Within PBEsol, a (110) slab of NiCo$_{2}$Fe$_{4}$Mn$_{3}$ (space group Pmmm, no. 47) (film thickness 6.0 Å) (remark: doubtful) is found to have a density of states within about 0.2 eV of the Fermi energy of 1.235 states/eV per atom, a spin polarization ratio near the Fermi energy of -12.19 % and a largest local magnetic moment (spin contribution) of 2.700 Bohr magnetons.